DFT results

| crystal | space group | case | theory | remark | result |
|---|---|---|---|---|---|
| strontium orthovanadate (Sr3V2O8) | R-3m | Mo incorporated on the vanadium sublattice (Mo_{V}), site fraction 1/4 | r2SCAN | doubtful: two programs disagree under PBEsol | max. atomic spin moment ms 0.678 Bohr magnetons |
| Cs2Cu2Cd2SeS3 | Cm | - | vdW-DF2 | - | heat of formation -0.9 eV/atom |
| Rh5Sn | Cmmm | (010) facet, 17.4-Å-thick slab | LDA | - | calculated bandgap 0.0 eV |
| CaMgNi3O8 | Cm | - | SevenNet-0 (machine-learned potential) | - | vt (polycrystal) 2.845 km s⁻¹; Debye temperature from elastic wave velocities 430.0 K |
| YCr6Ge6 | P6/mmm | - | r2SCAN | - | volume 14 Å³/atom |
| CuFe2S3 | Pnma | Cl incorporated on the S sublattice (Cl_{S}) (next to 2 Cu and 2 Fe), site fraction 1/12 | PBEsol | doubtful: the run may have ended in a false, metastable or unconverged electronic or spin state | electronic DOS in a window of about ±0.4 eV centered on the Fermi energy 0.630 states/eV per atom |
| Pb3Sn2SeTe4 | I4/mmm | (100) facet, 8.9-Å-thick slab | r2SCAN | - | surface energy per unit area 0.2 J/m^2 |
| BaSrMg2Bi4 | I4mm | (100) facet, 9.3-Å-thick slab | HSE06 | - | E_vac − E_VBM 3.8 eV |
| magnesium cyanamide (MgCN2) | Pnma | (010) facet, 4.9-Å-thick slab | r2SCAN | - | E_vac − E_CBM 1.6 eV |
| Ba3As2S8 | P-3m1 | - | PBEsol | - | volume 26 Å³/atom |
| Ti2Fe3Sb2 | R3m | - | r2SCAN | doubtful | effective mass of electrons 3.40 m₀ |
| Ta6Nb | R-3 | (11-20) facet, 12.3-Å-thick slab | vdW-DF | doubtful: it includes the strain energy of another functional's geometry | surface energy per unit area 2.6 J/m^2 |
| MoRu2Ni | Imm2 | (100) facet, 6.8-Å-thick slab | r²SCAN+rVV10 | doubtful: it includes the strain energy of another functional's geometry | surface energy per unit area 3.3 J/m^2 |
| Nb14MoIn | P4/mmm | Ta incorporated on the Nb sublattice (Ta_{Nb}) (site 2 of 5), site fraction 1/28 | r2SCAN | - | substitutional energy 0.0 eV |
| NaLiBeGeSe4 | I-4 | - | PBEsol | - | volume 23 Å³/atom |
| In2SeS | - | neutral vacant Se site (Va_{Se}) in a sheet, 32 atoms per supercell | HISS | - | calculated largest energy gap near the Fermi level 1.814 eV; calculated HOMO-LUMO gap 1.814 eV |